Computed values

## interstitial H in amorphous In-Ge oxide (In:Ge = 5:1)
HISS results
remark: a learned potential made the glass; not checked against measurements; some of its traps are shallow in r2SCAN, and may ionise in a larger cell
site-to-site variation (standard deviation) of the +1/-1 defect level: 0.20 eV
spread (1σ) of the +1/-1 defect transition level over sites, once any downhill hop has occurred in each charge state: 0.19 eV

## interstitial H in amorphous In-Si oxide (In:Si = 14:1)
DD-PBE0 results
remark: a learned potential made the glass; not checked against measurements; some of its traps are shallow in r2SCAN, and may ionise in a larger cell
site-to-site variation (standard deviation) of the +1/-1 defect level: 0.24 eV
spread (1σ) of the +1/-1 defect transition level over sites, once any downhill hop has occurred in each charge state: 0.23 eV

## H interstitial in amorphous Ga-Sn-O (Ga:Sn = 1:1)
DFT (r2SCAN) results
remark: a learned potential made the glass; not checked against measurements; the RPA puts such levels lower in energy
RMS deviation of the transition level E(+1/-1) from its site average (only the hydride considered at q = -1): 0.22 eV

## Cl on O's site in amorphous In-Zn oxide (In:Zn = 1:1)
hybrid DFT (HSE06) results
remark: a learned potential made the glass; not checked against measurements; some sites trap no further electrons; some of its traps are shallow in r2SCAN, and may ionise in a larger cell
site-to-site variation (standard deviation) of the +1/-1 defect level: 0.26 eV

## O-vacancy defect in a-In-Sn-Zn-O of metal composition In:Sn:Zn = 4:1:1 (atomic)
DFT (r2SCAN) results
remark: a learned potential made the glass; not checked against measurements; the RPA puts such levels lower in energy; some of its traps are shallow in r2SCAN, and may ionise in a larger cell; leaves out sites that trap nothing; at some sites another trap is over 1 eV lower
site-to-site variation (standard deviation) of the +2/0 defect level: 0.43 eV
spread (1σ) of the +2/0 defect transition level over sites, once any downhill hop has occurred in each charge state: 0.39 eV
standard deviation among sites of the +2/0 charge transition level, both charge states confined to one site: 0.29 eV

## interstitial oxygen in amorphous indium gallium zinc oxide (In:Ga:Zn = 5:1:6)
HSE06 (relaxed in HSE06) results
remark: a learned potential made the glass; not checked against measurements, and a related check on crystals missed
site-to-site variation (standard deviation) of the 0/-2 defect level: 0.14 eV
site-to-site variation (standard deviation) of the -1/-2 defect level: 0.18 eV
standard deviation across defect sites of the 0/-2 thermodynamic transition level measured from the valence band edge: 0.13 eV
standard deviation across defect sites of the -1/-2 thermodynamic transition level measured from the valence band edge: 0.17 eV

## one N atom replacing one O atom in amorphous Ga-Zn oxide (Ga:Zn atomic ratio 1:2)
DD-PBE0 results
remark: a learned potential made the glass; not checked against measurements, and a related check on crystals missed
site-to-site variation (standard deviation) of the +1/-1 defect level: 0.27 eV
standard deviation across defect sites of the +1/-1 thermodynamic transition level measured from the valence band edge: 0.29 eV

## O interstitial in amorphous Ga-Zn-O (Ga:Zn = 1:5)
HISS results
remark: a learned potential made the glass; not checked against measurements, and a related check on crystals missed
site-to-site variation (standard deviation) of the 0/-2 defect level: 0.14 eV

## V_O in a-Sn-Zn-O (Sn:Zn = 2:1)
DD-PBE0 results
remark: a learned potential made the glass; not checked against measurements; some of its traps are shallow in r2SCAN, and may ionise in a larger cell
site-to-site variation (standard deviation) of the +2/0 defect level: 0.46 eV
spread (1σ) of the +2/0 defect transition level over sites, once any downhill hop has occurred in each charge state: 0.45 eV
standard deviation among sites of the +2/0 charge transition level, both charge states confined to one site: 0.26 eV

## O vacancy occupied by a single H atom in amorphous In-Hf-Zn-O (In:Hf:Zn = 3:1:2)
hybrid DFT (HSE06) results
remark: a learned potential made the glass; not checked against measurements; the RPA puts such levels lower in energy; some of its traps are shallow in r2SCAN, and may ionise in a larger cell; at some sites another trap is over 1 eV lower
site-to-site variation (standard deviation) of the +1/-1 defect level: 0.36 eV
spread (1σ) of the +1/-1 defect transition level over sites, once any downhill hop has occurred in each charge state: 0.31 eV

## V_O-2H complex in a-InGaO with In:Ga = 1:5
hybrid DFT (HSE06) results
remark: a learned potential made the glass; not checked against measurements; the RPA puts such levels lower in energy
site-to-site variation (standard deviation) of the +2/0 defect level: 0.21 eV
spread (1σ) of the +2/0 defect transition level over sites, once any downhill hop has occurred in each charge state: 0.24 eV